r2SCAN+rVV10 predicts that a film of tetragonal TiAlN2 (001) [rock salt (100)] on hexagonal ZrNi3 (10-10) has an ideal work of separation (W_sep) of 3.51 J/m², a minimum interfacial distance of 2.02 Å and a Φ(TiAlN2) − Φ(ZrNi3) of -3.27 eV.

r2SCAN+rVV10 predicts that I41/amd TiO2(101) on P42/mnm ZnF2(100) has an ideal work of separation (W_sep) of 0.84 J/m², a minimum interfacial distance of 1.87 Å and an interfacial dipole shift of -0.21 eV.

r2SCAN+rVV10 gives P6322 Ni3N(0001) on I4/mmm Ca4As2O(101) (remark: this method failed a lab check: work of separation) an ideal work of separation (W_sep) of 2.00 J/m².

r2SCAN+rVV10 predicts that a film of hexagonal V2AlC (0001) on orthorhombic FeSe2 (001) (remark: this method failed a lab check: work of separation) has an ideal work of separation (W_sep) of 4.15 J/m².

r2SCAN+rVV10 predicts that a film of orthorhombic BaAu2P4 (011) on zircon-type ZrSiO4 (100) has an ideal work of separation (W_sep) of 0.89 J/m², a minimum interfacial distance of 2.64 Å and an interfacial dipole shift of -0.24 eV.

r2SCAN+rVV10 predicts that a film of α-Li2O (111) on trigonal MgO2H2 (0001) has an ideal work of separation (W_sep) of 0.82 J/m², a minimum interfacial distance of 1.66 Å and an interfacial dipole shift of 0.32 eV.

r2SCAN+rVV10 predicts that a film of rutile-type IrO2 (100) on monoclinic TaSb2 (001) has an ideal work of separation (W_sep) of 4.01 J/m², a minimum interfacial distance of 1.91 Å and a Φ(IrO2) − Φ(TaSb2) of 2.42 eV.

r2SCAN+rVV10 predicts that a film of W5Si3-type V5Si3 (101) on rosiaite-type PbSb2O6 (11-20) (remark: this method failed a lab check: work of separation) has an ideal work of separation (W_sep) of 3.31 J/m².

r2SCAN+rVV10 gives Fdd2 Ba3P4(110) on Pbca PdSe2(001) an ideal work of separation (W_sep) of 0.71 J/m², a minimum interfacial distance of 2.40 Å and an interfacial dipole shift of -1.79 eV.

r2SCAN+rVV10 predicts that a film of zinc-blende BN (100) on tetragonal SnF4 (001) has an ideal work of separation (W_sep) of 1.36 J/m², a minimum interfacial distance of 1.31 Å and an interfacial dipole shift of -3.49 eV.

r2SCAN+rVV10 predicts that a film of rhombohedral RbHoS2 (10-14) on monoclinic Ta2O5 (100) has an ideal work of separation (W_sep) of 0.69 J/m², a minimum interfacial distance of 2.35 Å and an interfacial dipole shift of -1.01 eV.

r2SCAN+rVV10 gives a film of chalcopyrite MgGeAs2 (110) on hexagonal LaSeF (10-12) an ideal work of separation (W_sep) of 0.85 J/m², a minimum interfacial distance of 2.01 Å and an interfacial dipole shift of 1.61 eV.

r2SCAN+rVV10 gives Al(001) on AlF3(10−10) (rhombohedral trifluoride structure) (remark: this method failed a lab check: a work of adhesion's change between two substrates) a separation work of 0.14 J/m², an adhesion energy Wad (capped at twice the metal's surface energy) of 0.14 J/m² and a Young–Dupré contact angle of 152 degrees.

r2SCAN+rVV10 predicts that YSi (010) with a W (110) overlayer has a separation work of 2.81 J/m², an adhesion energy Wad (capped at twice the metal's surface energy) of 2.81 J/m², a Young–Dupré contact angle of 106 degrees and a vertical distance across the interface of 1.85 Å.

r2SCAN+rVV10 gives a film of Cu3Au-type NbIr3 (100) on rhombohedral HgIn (01-12) an ideal work of separation (W_sep) of 3.30 J/m², a minimum interfacial distance of 2.70 Å and a Φ(NbIr3) − Φ(HgIn) of 0.97 eV.

r2SCAN+rVV10 gives Bi(0001) on TiSi2(010) (C54 structure) a separation work of 0.87 J/m², an adhesion energy Wad (capped at twice the metal's surface energy) of 0.62 J/m², a Young–Dupré contact angle of 0 degrees and a vertical distance across the interface of 2.06 Å.